Calculated properties

rev-vdW-DF2 predicts that HfCp(NMe2)3 adsorbed on bare θ-TaN(0001), ending in Ta (coverage 1.12 per nm², intact) (remark: the surface is metastable, as it has a lower form) has a shortest N_ads–Ta_surf bond distance of 2.30 Å.